Formula, Symmetry, Theory, Shortest V–S bond length [angstrom]
V7S8, C2, r2SCAN, 2.44